DFT results

compound & space group & system & functional & result \\
\hline
alpha-SnO & P4/nmm & vacancy of O next to a vacancy of Sn & DFT-r2SCAN & lowest energy found relative to the nearest-neighbour configuration for defects 4.24 Å apart in charge state 0 0.75 eV; lowest energy found relative to the nearest-neighbour configuration for defects 4.41 Å apart in charge state 0 0.24 eV \\
rhombohedral LaAlO$_{3}$ & R$\bar{3}$c & silicon–fluorine complex (Si$_{Al}$–F$_{O}$) & DFT-r2SCAN & lowest energy found relative to the nearest-neighbour configuration for defects 4.14 Å apart in charge state +2 -0.13 eV; lowest energy found relative to the nearest-neighbour configuration for defects 4.34 Å apart in charge state +2 -0.13 eV; lowest energy found relative to the nearest-neighbour configuration for defects 4.35 Å apart in charge state +2 -0.13 eV \\